{"compound": "Hf4Co7Ge6", "space_group": "Im-3m", "system": "Cd replacing Ge (Cd(Ge)), 8.33% Cd doping", "method": "r2SCAN+SOC", "density of states within about 0.4 eV of the Fermi energy [states/eV per atom]": 0.384}